Simulation summary

DFT-HSE06 predicts that Y-site Li (LiY) in C-type Y2O3 (at the 8a Wyckoff position with 6 O nearest neighbours, average distance 2.28 Å) (remark: this charge state isn't settled) has a distance from the Li atom to its nearest neighbour, O (charge +3) of 1.93 Å, a displacement of the Li atom from the lattice site (charge +3) of 0.82 Å, a distance from the Li atom to its nearest neighbour, O (charge +2) of 1.98 Å, a displacement of the Li atom from the lattice site (charge +2) of 0.78 Å, a distance from the Li atom to its nearest neighbour, O (charge +1) of 1.95 Å and a displacement of the Li atom from the lattice site (charge +1) of 0.70 Å.
DFT-r2SCAN predicts that O-site Cl (ClO) in monoclinic ZrO2 (substitutional on Wyckoff letter e (multiplicity 4), CN(Zr) = 3, CN(O) = 1, overall mean neighbour distance 2.21 Å) has a distance from the Cl atom to its nearest neighbour, Zr (charge 0) of 2.41 Å and a displacement of the Cl atom from the lattice site (charge 0) of 0.64 Å.
rev-vdW-DF2 on r2SCAN+rVV10 geometries predicts that the reaction Si-N + HF → Si-F + H-N of one molecule with one Si-N bond in glassy Si2N2O (single representative site, d(Si–N) = 1.75 Å, attacked Si coordination: 2 O + 2 N, leaving N coordination: 3 Si, ∠Si–N–Si = 131° and 132° to the breaking bond) (remark: barely checked against measurements; a learned potential made the glass; probably about 0.2 eV too low, to judge by coupled cluster on molecules) has a transition-state energy (relative to the free gas and the empty glass) of 1.25 eV and an activation barrier (from the molecule's lowest state beside the bond) of 1.51 eV.
scalar-relativistic CCSD(T) predicts that an isolated pair of neutral P and Pd atoms (lowest electronic state found, relative to the separate atoms) (remark: not checked against measurements) has an interaction energy (0.25 Å apart) of 7490.3 eV, an interaction energy (0.3 Å apart) of 4955.5 eV, an interaction energy (0.35 Å apart) of 3452.4 eV, an interaction energy (0.4 Å apart) of 2427.7 eV, an interaction energy (0.45 Å apart) of 1734.8 eV and an interaction energy (0.5 Å apart) of 1271.8 eV.